First-principles data

Hf2Co2Ni5 in #12
functional: DFT-r2SCAN
DOS at EF with SOC: 0.65 per eV per atom
E_coh with spin-orbit coupling: 5.27 eV/atom

NaLi2Np2O7 in #139
functional: DFT-r2SCAN
DOS at EF with SOC: 0.31 per eV per atom